DFT results

* Tm5MgIn3 in P63/mcm, (10-10) surface: DFT-r2SCAN workfunction 3.94 eV
* gadolinium nickel antimonide (GdNiSb2) in P4/nmm, #129, (2 0 1) face: DFT-r2SCAN workfunction 4.43 eV
* Ni2In-type MnPtGa(10-12) slab: DFT-r2SCAN workfunction 4.52 eV
* zirconium titanium oxide (ZrTi2O) in Cmmm, #65, (1 0 0) face: DFT-r2SCAN workfunction 3.92 eV
* Zr5InPb3 intermetallic in P6_3/mcm, #193, (11-20) face: DFT-r2SCAN workfunction 3.95 eV
* ScNiGa2 intermetallic in Cmcm, #63, (1 1 2) face, spin polarization neglected: DFT-r2SCAN workfunction 4.28 eV
* CaGdMg2 intermetallic in P4/mmm, #123, (1 0 3) face: r2SCAN+rVV10 workfunction 3.32 eV
* Hf8C2O(0 0 1) slab in C2/m, #12: DFT-r2SCAN workfunction 4.00 eV
* Mn3FeGa4 intermetallic in P4/mmm, #123, (1 0 3) face: DFT-r2SCAN workfunction 4.43 eV
* PbSn2As2 in R-3m, (0001) surface: r2SCAN+rVV10 workfunction 4.17 eV
* Sc2AsS(10-14) slab in R-3m, #166: DFT-r2SCAN workfunction 3.25 eV
* tetragonal Ta5Si3(2 1 1) slab: DFT-r2SCAN workfunction 4.32 eV
* Lu3In intermetallic in P6_3/mmc, #194, (10-10) face: DFT-r2SCAN workfunction 3.72 eV
* Ca3Ni4Ge4 in Immm, (121) surface, no spin: DFT-r2SCAN workfunction 3.45 eV
* D022 HfAl3(1 1 2) slab: DFT-r2SCAN workfunction 4.05 eV
* hexagonal Sb2Te in P-3m1, (01-13) surface: r2SCAN+rVV10 workfunction 4.35 eV